{"compound": "ZnSiP2", "space_group": "Pna21", "system": "+1.5% uniaxial strain along [100]", "method": "HSE06", "volume [Å³ per atom]": 19.2}
{"compound": "Zn2Cd6S7Se", "space_group": "P3m1, no. 156", "method": "SevenNet-0 (machine-learned potential)", "volume [Å³ per atom]": 25.1}
{"compound": "Zn2Cd2SSe3", "space_group": "P-421m, no. 113", "system": "at the lattice parameters of Mg2Zn2SSe3", "method": "r2SCAN", "median energy of the optical transitions [eV]": 6.021}
{"compound": "CdHg3S2TeSe", "space_group": "Imm2", "system": "Imm2 order with 50% unlike pairs", "method": "GAM", "remark": "doubtful: it includes the strain energy of another functional's geometry", "formation energy [eV per atom]": -0.08}
{"compound": "Mg2Ni10As3P", "space_group": "C2, no. 5", "system": "-1.5% biaxial strain parallel to (010)", "method": "PBEsol", "volume [Å³ per atom]": 12.6}
{"compound": "B1 CdS", "system": "+3.6% biaxial strain parallel to (111)", "method": "SCAN+rVV10", "energy relative to the unstrained cell [meV/atom]": 21.94, "mean in-plane stress, positive in tension [GPa]": 4.670}
{"compound": "Pu4CeCo3", "space_group": "I4/mcm, no. 140", "method": "r2SCAN", "remark": "doubtful", "density of states within about 0.4 eV of the Fermi level [states/eV per atom]": 1.676, "spin polarisation near the Fermi level [%]": 54.38, "largest spin moment on one atom [μB]": 4.933}
{"compound": "Pb3SeOI2", "space_group": "Cm, no. 8", "method": "SevenNet-0 (machine-learned potential)", "formation energy [eV per atom]": -0.74}
{"compound": "V7Pd9", "space_group": "I4/mmm, no. 139", "system": "at the lattice parameters of Mn7Pd9", "method": "HISS", "computed band gap [eV]": 0.00}
{"compound": "UNiBi2", "space_group": "P4/nmm, no. 129", "method": "r2SCAN", "remark": "not the ground state", "density of states within about 0.2 eV of the Fermi level [states/eV per atom]": 0.686, "spin polarisation near the Fermi level [%]": 34.47, "largest spin moment on one atom [μB]": 2.532}
{"compound": "wolframite-type ScTaO4", "system": "uniaxial [010] strain of -1.2%", "method": "GW (G₀W₀@HSE06)", "computed smallest direct gap [eV]": 6.500}
{"compound": "C4H7I2NTe2", "space_group": "Cc", "method": "r2SCAN", "computed smallest direct gap [eV]": 2.018}
{"compound": "Cs2NpI6", "space_group": "Fm-3m", "method": "MACE-MPA-0+D3(BJ) (machine-learned potential)", "bulk modulus [GPa]": 12}
{"compound": "Sn4Zn2S3Se3", "space_group": "C2/m, no. 12", "system": "under an applied pressure of 6 GPa", "method": "AM05", "computed band gap [eV]": 0.00}
{"compound": "CdSnSSe", "space_group": "Pmm2, no. 25", "method": "r2SCAN", "density of states within about 0.2 eV of the Fermi level [states/eV per atom]": 0.187}
{"compound": "Ru3CoAgAl4", "space_group": "Fmm2, no. 42", "method": "r2SCAN", "lattice constant a [Å]": 4.404, "lattice constant b [Å]": 13.10, "lattice constant c [Å]": 8.669, "density [g/cm³]": 7.676, "mean distance to the nearest neighbour [Å]": 2.536, "shortest distance from Co to its first shell of neighbours [Å]": 2.560}
{"compound": "Pb2SnZnSe4", "space_group": "Pm", "system": "on the lattice of Pb2SnZnS4", "method": "r2SCANh", "computed band gap [eV]": 1.29}
{"compound": "CrRuIrGa", "space_group": "R3m, no. 160", "method": "PBEsol", "remark": "doubtful: the average over energy may be far from the value at the Fermi level itself, and can even change the other way", "density of states within about 0.4 eV of the Fermi level [states/eV per atom]": 0.520}
{"compound": "Y2Mo2O7", "space_group": "Fd-3m", "system": "+2% biaxial strain in the (001) plane, other dimensions held", "method": "r2SCAN", "magnetic moment [μB per atom]": 0.36}
{"compound": "CaPdO3", "space_group": "P63/mmc, no. 194", "method": "PBEsol", "electron effective mass [electron masses]": 0.87}
{"compound": "SrSn5Te6", "space_group": "C2/m, no. 12", "method": "PET-OMat-S (machine-learned potential)", "bulk modulus [GPa]": 36}
{"compound": "SrMgAg2In2", "space_group": "P-3m1, no. 164", "system": "+1% biaxial strain parallel to (0001)", "method": "HSE06", "volume [Å³ per atom]": 25.6}
{"compound": "Cs4RbKAs2", "space_group": "P-62m, no. 189", "method": "HSE06", "density [g/cm³]": 3.636, "mean distance to the nearest neighbour [Å]": 3.661, "lattice constant a [Å]": 10.52, "lattice constant c [Å]": 11.53, "mean distance from the As site to its 11 nearest neighbours [Å]": 3.836}
{"compound": "Ca2Au6In", "space_group": "Fm-3m, no. 225", "method": "PBEsol", "formation energy [eV per atom]": -0.43}
{"compound": "Mg4HgTe5", "space_group": "R-3m, no. 166", "method": "HSE06", "density of states within about 0.2 eV of the Fermi level [states/eV per atom]": 0.117}
{"compound": "anatase-type ZrO2", "space_group": "I41/amd, no. 141", "method": "PBEsol", "lattice constant a [Å]": 4.001, "lattice constant c [Å]": 10.66, "density [g/cm³]": 4.796, "mean distance to the nearest neighbour [Å]": 2.067, "experiment": "ZrO2 (monoclinic, P21/c): density 5.65 g/cm³"}
{"compound": "NdPt2Zn3", "space_group": "P6/mmm, no. 191", "method": "rMS-RPBEl", "computed band gap [eV]": 0.00}
{"compound": "Si9C7", "space_group": "R3m, no. 160", "method": "GFN1-xTB (tight binding)", "computed band gap [eV]": 0.00}
{"compound": "CuHg2AlSe4", "space_group": "Cm, no. 8", "system": "uniaxial [001] strain of +2%, laterally clamped", "method": "WC", "energy relative to the unstrained cell [meV/atom]": 1.921, "uniaxial stress, positive in tension [GPa]": 1.225}
{"compound": "γ-GeTe", "space_group": "Pnma, no. 62", "system": "under an applied pressure of 2 GPa", "method": "r2SCAN+rVV10", "refractive index at 193 nm": 1.774, "extinction coefficient at 193 nm": 1.616, "experiment": "GeTe (R3m) at ambient pressure: refractive index 6"}
{"compound": "kotulskite (PdTe)", "space_group": "P63/mmc", "system": "+2.25% shear strain between [1-100] and [0001]", "method": "r2SCAN", "lowest optical phonon at the zone centre (negative if imaginary) [cm⁻¹]": 73.00}
{"compound": "Zr3PtNiAgAl3", "space_group": "P-62m, no. 189", "method": "vdW-DF2", "remark": "doubtful: it includes the strain energy of another functional's geometry", "energy relative to the P-6 order [meV/atom]": -1.188}